C1 Ge3 Si2 in P3m1, No. 156, -2% (10-10) biaxial strain
functional: r²SCAN
lattice constant c: 18.12 Å
density: 4.477 g/cm³
mean distance to the nearest neighbour: 2.165 Å
shortest distance from Ge to its first shell of neighbours: 1.999 Å
longest distance from Ge to its first shell of neighbours: 2.411 Å
strain normal to the (10-10) plane: 1.187 %